Q: What does r2SCAN meta-GGA give for a Zn atom (neighbours O at 1.90, 1.92 and 2.01 Å; nearest metal Ga at 2.83 Å; 2.14 Å from the defect) at an O vacancy (charge +1; the missing O was bonded to 1 Ga and 3 Zn; nearest metals Ga at 1.8 Å, Zn at 1.9 Å, Zn at 2.1 Å, Zn at 2.6 Å and Zn at 3.3 Å) in a-InGaZnO (In:Ga:Zn = 1:3:6) (remark: not checked against measurements; a learned potential made the glass; the isotropic part lacks core polarization; this form is never the stable one in HSE06)?
A: The isotropic ⁶⁷Zn hyperfine coupling is 26.9 MHz, the principal ⁶⁷Zn hyperfine value (smallest in size) is 20.1 MHz, the principal ⁶⁷Zn hyperfine value (middle in size) is 23.8 MHz and the principal ⁶⁷Zn hyperfine value (largest in size) is 36.8 MHz.

Q: What does r2SCAN meta-GGA give for an O atom (bonded to 2 In and 2 Zn; 2.48 Å from the defect) at interstitial H (charge -1; as H on metal; nearest metals Zn at 1.8 Å, In at 1.9 Å, Zn at 2.8 Å, Ga at 3.0 Å and Zn at 3.2 Å) in amorphous In-Ga-Zn oxide (In:Ga:Zn = 1:2:1) (remark: such values missed their lab check; a learned potential made the glass; usually not the lowest form at this charge; includes a lasting rearrangement of the glass)?
A: The quadrupole coupling C_Q of ¹⁷O is -1.84 MHz and the field-gradient asymmetry η is 0.69.

Q: What does HSE06 ΔSCF give for an O atom (bonded to 1 H at 0.97 Å and 2 Hf at 2.18 to 2.25 Å; bonded to the added H; 1.2 Å into the amorphous HfO2 from the interface) at an O vacancy with added H (charge +3; 0.3 Å into the amorphous HfO2 from the interface) in a stack of a-HfO$_{2}$ on a-In$_{3}$GaZn$_{2}$O$_{8}$ (remark: atoms' shifts narrowly missed their lab check; one small model of the interface; includes a wider rearrangement of the stack; atoms move off their sites; the passivant doesn't stay bonded at the defect; includes this model's interface dipole)?
A: The core-level O 1s binding-energy shift (relative to the mean line inside the amorphous In3GaZn2O8 without the defect) is 1.68 eV.

Q: What does PBEsol on r2SCAN+rVV10 geometries give for a free-standing (010) film of 6 cation layers cut from antipolar orthorhombic (Pbca) Hf0.5Zr0.5O2 (indexed on a 10.0 × 5.2 × 5.1 Å cell, Hf and Zr in alternate planes, at -1.5% biaxial strain, bare) (remark: not checked against measurements)?
A: The surface energy (mean of both faces, relative to the equally strained crystal) is 1.79 J/m2, the energy relative to the bulk monoclinic (P21/c) phase without strain is 514.3 meV per cation, the energy of the equally strained crystal that it was cut from relative to the bulk monoclinic (P21/c) phase without strain is 56.5 meV per cation and the magnitude of the difference between its faces' vacuum levels is 0.19 eV.

Task: estimate the transition-state theory with Eckart tunneling on r2SCAN-D4//ωB97X-D3(BJ) result for the gas-phase oxidative addition Rh(C2H4)2(acac) + SiH4 → RhH(C2H4)2(SiH3)(acac) (acac: acetylacetonate) (remark: the same calculation in ωB97M-V missed its lab check on rates; may be far slower at low pressure).
Answer: log10 of the rate constant in cm³ molecule⁻¹ s⁻¹ (100 °C, high-pressure limit) -16.3, log10 of the rate constant in cm³ molecule⁻¹ s⁻¹ (200 °C, high-pressure limit) -15.7, log10 of the rate constant in cm³ molecule⁻¹ s⁻¹ (300 °C, high-pressure limit) -15.3 and log10 of the rate constant in cm³ molecule⁻¹ s⁻¹ (400 °C, high-pressure limit) -15.0

Q: What does r2SCAN meta-GGA give for an O atom (bonded to 3 In and 1 Zn at 2.00 to 2.36 Å) in amorphous In-Ga-Zn oxide (In:Ga:Zn = 2:3:1) (defect-free, quenched sample 1) (remark: such values missed their lab check; a learned potential made the glass)?
A: The quadrupole coupling C_Q of ¹⁷O is -1.97 MHz and the field-gradient asymmetry η is 0.69.

Q: What does ωB97M-V/SMD//B3LYP-D4 give for Si–O bond cleavage in SiF$_{3}$-OSiH$_{3}$ (a cluster model of SiO$_{2}$) by H$_{3}$PO$_{4}$ together with H$_{3}$O⁺ in aqueous solution (3 further explicit waters, etchant at 1 mol/L, its parts already together, associative path) (remark: this method missed its lab check; rough, as its top isn't a saddle)?
A: The gas-phase electronic part of the Gibbs energy barrier at 25 °C is 27.6 kJ/mol, the continuum solvation part of the Gibbs energy barrier at 25 °C is -27.3 kJ/mol, the zero-point part of the Gibbs energy barrier at 25 °C is -1.2 kJ/mol, the thermal enthalpy part of the Gibbs energy barrier at 25 °C is 2.1 kJ/mol and the entropic (-TΔS) part of the Gibbs energy barrier at 25 °C is 50.3 kJ/mol.

Q: What does r2SCAN ΔSCF on r2SCAN+rVV10 geometries give for a C atom (bonded to H and 2 C; one of 2 alike) of intact adsorbed Pt(MeCp)Me3 on clean (100) surface of silicon with p(2×2) ordering of buckled dimers (coverage 0.85 per nm²) (remark: not checked against measurements; partly dissociated, with a bond stretched by over 18%; at best metastable, as a reacted form is lower)?
A: The initial-state part of the C 1s shift (relative to C bonded to H, 2 C and Pt in gaseous Pt(MeCp)Me3, 1.42, 1.43 and 2.33 Å from its heavy neighbours) is 0.60 eV.

Q: What does HSE06 on r2SCAN geometries give for a Zn atom (bonded to 5 O; to 4 O without the defect; 3.75 Å from the defect) at an O vacancy holding one H (charge -1; as H on metal; the missing O was bonded to 1 In and 3 Zn; nearest metals Zn at 1.7 Å, Zn at 1.9 Å, Zn at 2.6 Å, In at 3.1 Å and Ga at 3.3 Å) in InGaZnO$_{4}$ with an amorphous structure (remark: such values missed their lab check; a learned potential made the glass; metals trap two of the electrons, and in HSE06 such forms are almost never as stable as charge +1)?
A: The quadrupole coupling C_Q of ⁶⁷Zn is -23.4 MHz.

Task: estimate the binary-encounter-Bethe (BEB) theory on Hartree-Fock orbitals with an ωB97M-V threshold result for gaseous Ta(NEtMe)3 (name: tris(ethylmethylamido)tantalum) (remark: not checked against measurements; Hartree-Fock's electronic state may differ from DFT's).
Answer: total electron-impact ionization cross section at 50 eV 35.6 Å², total electron-impact ionization cross section at 70 eV 37.4 Å², total electron-impact ionization cross section at 100 eV 36.2 Å², total electron-impact ionization cross section at 200 eV 28.5 Å², total electron-impact ionization cross section at 500 eV 16.7 Å² and total electron-impact ionization cross section at 1000 eV 10.1 Å²

Task: estimate the r2SCAN + Boltzmann transport with a constant relaxation time result for RhGe4 (space group P3121) (r2SCAN structure) (remark: this method missed its lab check on Hall coefficients for a constant mean free path; so anisotropic that a polycrystal's value can lie far from the mean).
Answer: ordinary weak-field Hall coefficient at 295 K (negative if electron-like) (field along a) 11.3 ×10⁻¹⁰ m³/C, ordinary weak-field Hall coefficient at 295 K (negative if electron-like) (field along c) 24.0 ×10⁻¹⁰ m³/C and ordinary weak-field Hall coefficient at 295 K (negative if electron-like) (averaged over directions) 15.5 ×10⁻¹⁰ m³/C

Task: estimate the transition-state theory on HSE06-D3(BJ)//r2SCAN+rVV10 result for (dimethylamino)trimethylsilane adsorbed on amorphous Ta$_{2}$O$_{5}$ film surface with an areal OH density of 4.7/nm² (1.27 nm² cell) (remark: not checked against measurements; one patch of a glass that a learned potential made; the slab has a lower form).
Answer: Arrhenius activation energy of molecular desorption (250 °C) 1.29 eV, log10 of the rate constant of molecular desorption in s⁻¹ (150 °C) 4.7, log10 of the rate constant of molecular desorption in s⁻¹ (250 °C) 7.6, log10 of the rate constant of molecular desorption in s⁻¹ (350 °C) 9.6 and log10 of the rate constant of molecular desorption in s⁻¹ (450 °C) 11.0

Q: What does rev-vdW-DF2//r2SCAN+rVV10 give for tricarbonyl(trimethylenemethane)ruthenium adsorbed on a full inhibitor layer of ethanol (bound by EtOH + OH* → C2H5O* + H2O; 4.1 per nm²), less one molecule per cell, on amorphous TiO$_{2}$ film surface with an areal OH density of 4.1/nm² (1.46 nm² cell) (remark: not checked against measurements; one patch of a glass that a learned potential made)?
A: The molecular adsorption energy (negative if bound) is -0.52 eV.

Q: What does r2SCAN+rVV10 give for AlN (wurtzite), Lu content 16.7% of cation sites ((0001) film at -1% biaxial strain, one quasi-random Al40Lu8N48 cell) (remark: this method missed its lab check)?
A: The electromechanical coupling kt² is 8.2 %.

Task: estimate the HSE06 hybrid DFT result for the C-C pair (CO–CO) in α-quartz SiO$_{2}$ (charge -1, spin 1/2, about C1 symmetry, nucleus: O with 2 Si at 1.60 to 1.64 Å, 2.86 Å from the atom with the most spin).
Answer: principal ¹⁷O hyperfine value (smallest in size) -9.10 MHz, principal ¹⁷O hyperfine value (middle in size) -9.24 MHz, principal ¹⁷O hyperfine value (largest in size) -14.4 MHz and core-polarization part of the isotropic ¹⁷O hyperfine coupling 1.08 MHz

Task: estimate the scalar-relativistic r2SCAN result for the S–Rh pair (neutral atoms, isolated) (lowest electronic state found, head-on collision, by centre-of-mass energy) (remark: not checked against measurements).
Answer: distance of closest approach (at 1 eV) 1.595 Å, distance of closest approach (at 3 eV) 1.538 Å, distance of closest approach (at 10 eV) 1.410 Å, distance of closest approach (at 30 eV) 1.228 Å, distance of closest approach (at 100 eV) 0.998 Å and distance of closest approach (at 300 eV) 0.786 Å